Computed values

An In atom (bonded to 6 O; 3.28 Å from the defect) at interstitial H (charge +1; as a hydroxyl; nearest metals Ga at 2.4 Å, In at 2.6 Å, In at 2.8 Å, Zn at 2.9 Å and Ga at 3.1 Å) in a-InGaZnO4 (cooling rate 270 K/ps) was studied in r2SCAN meta-GGA (remark: not checked against measurements; a learned potential made the glass; without the cell's charged background, about 0.2 eV higher per unit of positive charge; with the core hole its sign may differ), where its In 1s XPS binding energy shift (initial-state approximation) referenced to the mean of all In sites in the defect-free film equals -0.19 eV and its initial-state ΔBE(In 1s) vs. the same atom without the defect equals 0.08 eV.